compound	space group	system	functional	remark	isotropic ²⁹Si hyperfine coupling a [MHz]	axial ²⁹Si hyperfine coupling b (A∥ = a + 2b) [MHz]
4H-SiC	P63mc	Mg on Si's site next to interstitial F, 4H polytype, charge +1, spin 1, on the quasi-cubic site of Si, about Cs symmetry, nucleus: Si with 4 C at 1.85 to 1.89 Å, 1.85 Å from the atom with the most spin, mean of 2 alike, the lower in isotropic coupling's size of 2 such	r2SCAN on HSE06 geometries	the isotropic part lacks core polarization	12.9	-0.19
c-silicon	-	Se–Bi complex (Se_Si–Bi_Si), charge 0, spin 1/2, about C3v symmetry, nucleus: Si with 4 Si at 2.35 to 2.36 Å, 3.85 Å from the atom with the most spin, mean of 3 alike	PBEsol on HSE06 geometries	probably depends on the cell's size; the isotropic part lacks core polarization	-9.75	-0.61
beta-silicon nitride	-	Ge–Ge complex (Ge_Si–Ge_Si), charge -1, spin 1/2, about C1 symmetry, nucleus: Si with 4 N at 1.66 to 1.74 Å, 3.07 Å from the atom with the most spin	HSE06	this charge is never the stable one; the isotropic part lacks core polarization	-40.8	-4.56
α-quartz silica	-	Cd dopant on a Si site, charge +1, spin 3/2, about C1 symmetry, nucleus: Si with 4 O at 1.59 to 1.66 Å, 3.78 Å from the atom with the most spin	PBEsol on HSE06 geometries	a lower, rearranged state exists; the isotropic part lacks core polarization	9.19	-0.36
zircon-type hafnium silicate	-	N–B complex (N_O–B_Si), charge +3, spin 1/2, about C1 symmetry, nucleus: Si with 4 O at 1.62 to 1.64 Å, 3.06 Å from the atom with the most spin	PBEsol on HSE06 geometries	the isotropic part lacks core polarization	0.03	-0.47